DFT results

1. HCOOH* dissociation to CHOH* + O* on O/Mo(110) with an initial coverage of 10.7 O atoms/nm², 1.12 nm² of surface per periodic cell: RPBE//rev-vdW-DF2 (remark: not checked against measurements; the layer rearranges into a lower form than its reference; the layer has a lower arrangement that the search missed) reaction energy with each species adsorbed separately -0.74 eV
2. reaction Ni(Me-amd)* → Ni(CH3NC(CH2)NCH3)* + H* on Si-terminated NiSi2(111), Me-amd: N,N'-dimethylacetamidinate: r2SCAN+rVV10//rev-vdW-DF2 (remark: this method puts whole depositions too far uphill) reaction energy with each species adsorbed separately 0.93 eV
3. fluorinated monoclinic HfO2(-111), with 18.3 F per nm², ligand transfer F* + AlCl(CH3)2 → CH3* + AlFCl(CH3), which hands CH3 to a top Hf atom (originally bonded to 5 F and 3 O; already with 1 CH3 in place of as many F), 1.31 nm² cell: rev-vdW-DF2//r2SCAN+rVV10 (remark: not checked against measurements; a surface atom is also pulled from its site; the starting surface has a lower form; the surface is metastable, as it has a lower form) ΔE from separated reactants to adsorbed products, prior to desorption -1.03 eV
4. the reaction C2H6* → C2H5* + H* on Cu(111): r2SCAN+rVV10//rev-vdW-DF2 (remark: not checked against measurements) reaction energy with each species adsorbed separately 0.69 eV
5. reaction OH* → H* + O* on Ni/Si-terminated NiSi(010) (axes b < a < c): rev-vdW-DF2 (remark: not checked against measurements) reaction energy with each species adsorbed separately -0.49 eV
6. Al–F bond cleavage in Al(N(CH3)2)2F* to give Al(N(CH3)2)2* and F* on the Al-terminated (110) surface of Al3Ti: r2SCAN+rVV10//rev-vdW-DF2 (remark: this method puts whole depositions too far uphill) reaction energy with each species adsorbed separately 0.54 eV
7. hydroxylated alpha-Al2O3 (0001) surface with 15.3 bridging OH groups per square nanometre, reaction O-H* + O-HfCl3* → (O)2HfCl2* + HCl (later ligand exchange; following O-H* + HfCl4 → O-HfCl3* + HCl; the grafted Hf is bonded to one O and two OH of the surface), cell cross-section 1.37 nm² parallel to the surface: ωB97M-V//r2SCAN+rVV10 (remark: not checked against measurements) energy of reaction to the separated products 2.20 eV, E_rxn to the isolated products, best site sampled 1.84 eV, reaction energy, final state = products on the surface before desorption 1.69 eV, desorption energy of the gaseous product 0.51 eV
8. Si(110), with one H on each top Si atom, reaction Si-H* + B2H6 → Si-B2H5* + H2, 1.25 nm² cell: r2SCAN+rVV10 (remark: not checked against measurements; the gaseous product is hardly bound there) ΔE_rxn (separated reactants → adsorbed products) 1.08 eV
9. step from cyclo[C(CH(CH3)2)CH(O)CHC(CH3)CHCH]* and O* (initial state) to cyclo[C(CH(CH3)2)CH(O)CHC(CH2)CHCH]* and OH* (final state) on the Ru(0001) facet: rev-vdW-DF2 (remark: not checked against measurements) reaction energy with each species adsorbed separately 0.10 eV
10. amorphous SiO2 with one OH group to six Si (modelled as Si36O75H6), reaction Si-OH + NH3 → Si-NH2 + H2O of one molecule with one Si-OH bond, at one 1.61 Å bond picked as typical, with the attacked Si bonded to 4 O, and the leaving O to 1 H and 1 Si at an angle of 125° to the bond: rev-vdW-DF2 on r2SCAN+rVV10 geometries (remark: the same calculation in r2SCAN+rVV10 missed its lab check on reaction energies; the glass is a bond-switching model) reaction energy E_rxn (w.r.t. the isolated molecule and bare glass, by-product outgassed, negative if downhill) 0.48 eV
11. cyclo[C(CCH)CCCHCH]_ad → CHCC(C)CHCHC_ad on the (211) surface of Ir: RPBE//rev-vdW-DF2 (remark: not checked against measurements) reaction energy with each species adsorbed separately -0.40 eV
12. the reaction SiClF* → SiF* + Cl* on Si-terminated C54-TiSi2(111): optB88-vdW//rev-vdW-DF2 (remark: not checked against measurements) reaction energy with each species adsorbed separately 0.33 eV
13. amorphous SiO2 with 4.1 Si-CH3 per nm², reaction MoCl5 → MoCl4(CH3)* + Cl* (in which the surface's Si-C bond parts, with what it took from the surface in brackets), 1.45 nm² cell: r2SCAN+rVV10 (remark: not checked against measurements; may include the release of crowding strain; one patch of a glass that a learned potential made; the slab may have a lower form) ΔE_rxn (separated reactants → adsorbed products) -0.47 eV
14. reaction Rh(acac)* + H* → Rh* + Hacac* on Al/Rh-terminated RhAl(110), Hacac: acetylacetone (enol), acac: acetylacetonate: rev-vdW-DF2 (remark: this method puts whole depositions too far uphill) reaction energy with each species adsorbed separately 0.86 eV
15. amorphous Si3N4 with 4.3 NH2 and 4.3 NH per nm², reaction Ru(tmm)(CO)3 → Ru(tmm)(CO)2* + CO (Ru(tmm)(CO)3 = tricarbonyl(trimethylenemethane)ruthenium) at a full inhibitor layer of dichlorodimethylsilane (bound by SiMe2Cl2 + H* → SiC2H6Cl* + HCl; 2.6 per nm²), less one molecule per cell,, 1.16 nm² cell: HSE06-D3(BJ)//r2SCAN+rVV10 (remark: not checked against measurements; its edge-sharing tetrahedra may be unusually reactive; one patch of a glass that a learned potential made; the slab has a lower form) ΔE_rxn (separated reactants → adsorbed products) 0.68 eV, reaction energy from the separated reactants to the separated products 0.81 eV
16. rutile-structured SnO2 (110) surface without adsorbates, etch step CHF3(g) → CF2 (near the surface, with no covalent bond to it) + F (on 1 Sn) + H (on 1 O) (CHF3 breaking its C-F bond), computational cell spanning 1.29 nm² in the surface plane: RPBE//r2SCAN+rVV10 (remark: not checked against measurements; sensitive to the slab's thickness; the product is barely a minimum) energy of reaction (infinitely separated reactants to product) 0.69 eV